Computed values

Formula; System; Functional; Remark; Segregation energy from its most stable site in bulk Rh (negative if bound) (most stable site) [eV]
Ta in fcc Rh (at the Σ3 (111)[1-10] coherent twin STGB); GB solute coverage = 1.33 atoms nm⁻²; DFT (r2SCAN); this method missed its lab check; -0.08